First-principles data

trigonal ordered MoSe₀.₅S₁.₅ in #156, -0.8% (0001) biaxial strain | LDA | hole eff. mass (directional harmonic avg.) 0.878 m_e
monoclinic Mg₂C₂O₃Se₃ in #5 | PBE (remark: doubtful) | hole eff. mass (directional harmonic avg.) 1.121 m_e
Ga2InP3 in P3m1 | PBEsol | hole eff. mass (directional harmonic avg.) 0.195 m_e
monoclinic Rb₂PbGeO₄ in #5 | LDA (remark: doubtful) | hole eff. mass (directional harmonic avg.) 3.191 m_e
In2Al3BN6 in Cm | GLLB-SC (remark: doubtful) | hole eff. mass (directional harmonic avg.) 0.785 m_e
tetragonal BaCdF₄ in #123 | PBE (remark: doubtful) | hole eff. mass (directional harmonic avg.) 2.957 m_e
Li2IBr in P4/mmm | revPBE (remark: doubtful) | hole eff. mass (directional harmonic avg.) 0.938 m_e
cubic ordered Ga₀.₂₅Sc₀.₇₅N in #215 | LDA | hole eff. mass (directional harmonic avg.) 2.262 m_e
In2AlAs3 in Pm, +2.4% uniaxial strain along [100] | r2SCAN | hole eff. mass (directional harmonic avg.) 0.111 m_e | total energy per atom referenced to zero strain 4.155 meV atom⁻¹ | uniaxial stress (tension positive) 2.130 GPa
Cs2SiCl3I3 in R3m | PBE | hole eff. mass (directional harmonic avg.) 0.669 m_e
TiNiP2S6 in C2 | vdW-DF-cx (remark: doubtful: the gap is so narrow that the bands may be inverted) | hole eff. mass (directional harmonic avg.) 0.770 m_e
hexagonal WSeTe in #187, +2% (0001) biaxial strain | vdW-DF-cx (remark: doubtful) | hole eff. mass (directional harmonic avg.) 0.760 m_e
BaSnS2 in P21/c, +2% uniaxial strain along [010], other dimensions held | PBEsol | hole eff. mass (directional harmonic avg.) 0.392 m_e | total energy per atom referenced to zero strain 1.493 meV atom⁻¹ | uniaxial stress (tension positive) 0.821 GPa
pyrophanite (manganese metatitanate), +3.38% [1-100]/[11-20] shear strain | PBE (remark: doubtful) | hole eff. mass (directional harmonic avg.) 4.870 m_e
monoclinic ordered Hf₀.₅Ti₀.₅O₂ in #11 | r2SCAN | hole eff. mass (directional harmonic avg.) 1.802 m_e
hexagonal ZnTe (zinc telluride) in #186, -0.75% [11-20] uniaxial strain | PBEsol | hole eff. mass (directional harmonic avg.) 0.209 m_e | total energy per atom referenced to zero strain 0.414 meV atom⁻¹ | uniaxial stress (tension positive) -0.514 GPa; vs measured: unstrained ZnTe (zincblende, F-43m): hole mass = 0.65 m_e (300 K)